First-principles data

compound  symmetry  functional  lowest q = 0 optical phonon frequency ν$_{opt}$ (minus sign if imaginary) [cm^-1]
ordered PdGe$_{0.5}$Si$_{0.5}$  Pmc2$_1$  PET-OMat-S (machine-learned potential)  79.51